First-principles data

Na2GaAlS4 (I-42m); the study of doping limits (r²SCAN, against HSE06's band edges); E_CBM − E_pin for n-type doping 2.02 eV
Li2MgSiTe3Se (No. 7); the study of doping limits (r²SCAN, against HSE06's band edges); E_CBM − E_pin for n-type doping 1.14 eV; VBM-referenced Fermi energy at the hole-doping limit 0.67 eV; lower of the n-type and p-type doping limits 0.67 eV
Al3Se2S (C2/m); the study of doping limits (r²SCAN+rVV10, against HSE06's band edges); E_CBM − E_pin for n-type doping -0.75 eV
BAs (No. 160); the study of doping limits (r²SCAN+rVV10, against HSE06's band edges); E_CBM − E_pin for n-type doping -0.04 eV; VBM-referenced Fermi energy at the hole-doping limit -1.16 eV
Rb3BiSe3 (No. 198); the study of doping limits (r²SCAN+rVV10, against HSE06's band edges); E_CBM − E_pin for n-type doping 0.25 eV
GeSb2Te4 (No. 160); the study of doping limits (r²SCAN+rVV10, against HSE06's band edges); E_CBM − E_pin for n-type doping 0.62 eV; VBM-referenced Fermi energy at the hole-doping limit -0.13 eV; lower of the n-type and p-type doping limits -0.13 eV
Bi2SeS2 (Pnma); the study of doping limits (r²SCAN, against HSE06's band edges); E_CBM − E_pin for n-type doping 0.07 eV
SnGe4O9 (No. 5); the study of doping limits (r²SCAN, against HSE06's band edges); E_CBM − E_pin for n-type doping 1.69 eV